First-principles data

MACE-MPA-0 (machine-learned potential) gives V_N^{0} (next to 1 P) in TiPN3 (space group Amm2) (30-atom cell, chemical potentials of the pure elements) a defect formation enthalpy ΔHf of 1.83 eV.

LDA predicts that Li_i^{0} in TaWS2Se2 (space group P-6m2) (24-atom cell, chemical potentials of the pure elements) (remark: doubtful: it includes the strain energy of another functional's geometry) has a defect formation enthalpy ΔHf of -1.76 eV.

LDA predicts that V_Sb^{0} in ThSbSe (space group P4/nmm) (24-atom cell, chemical potentials of the pure elements) (remark: doubtful: it includes the strain energy of another functional's geometry) has a defect formation enthalpy ΔHf of 1.41 eV.

r2SCAN gives Lu_i^{0} in fluorite-type LuH2 (space group Fm-3m) (24-atom supercell, Lu-rich conditions) a defect formation enthalpy ΔHf of 7.17 eV.

LDA gives a neutral Cu-on-Ag antisite in AgCuO (space group Cmme) (24-atom cell, from the pure elements) (remark: doubtful: it includes the strain energy of another functional's geometry) a defect formation enthalpy ΔHf of -0.01 eV.

PBEsol predicts that V_Nb^{0} (site 4 of 4) in Nb6BC3 (space group C2) (30-atom cell, chemical potentials of the pure elements) has a defect formation enthalpy ΔHf of 3.53 eV.

SCC-DFTB (tight binding) gives a neutral C interstitial in bct C (space group I4/mmm) (32-atom cell, from the pure elements) a defect formation enthalpy ΔHf of 11.09 eV.

SevenNet-l3i5 (machine-learned potential) predicts that Al_i^{0} in Ga2AlP2As (space group P3m1) (24-atom cell, chemical potentials of the pure elements) has a defect formation enthalpy ΔHf of 2.35 eV.

MACE-MPA-0 (machine-learned potential) predicts that Te_i^{0} in GeSb2Te4 (space group R-3m) (28-atom cell, chemical potentials of the pure elements) has a defect formation enthalpy ΔHf of 1.20 eV.

r2SCAN predicts that In_Al^{0} (next to 3 N and 1 P) in In3Al3N4P2 (space group P3m1) (36-atom cell, chemical potentials of the pure elements) has a defect formation enthalpy ΔHf of 0.82 eV.

PBEsol predicts that La_Na^{0} in NaLaZr2O6 (space group Imm2) (40-atom cell, chemical potentials of the pure elements) has a defect formation enthalpy ΔHf of -0.60 eV.

r2SCAN gives V_Al^{0} (6-fold site) in mullite-type Bi2Al4O9 (30-atom cell, chemical potentials of the pure elements) (remark: doubtful: it includes the strain energy of another functional's geometry) a defect formation enthalpy ΔHf of 12.42 eV.